Simulation summary

Crystal	Space group	System	Functional	Remark	Calculated E_g [eV]
Cu1 Ga1 O1 Se1	P3m1, No. 156	-	HSE03	-	0.70
Se1 V1	P6_3/mmc, No. 194	+0.8% strain applied along the [1-100] axis	HSE06	not the ground state; doubtful	1.15
Ca2TaIr4Si3	P-4m2	-	MS2	-	0.00
Cu13 Pd2	P-1, No. 2	-	optB88-vdW	-	0.00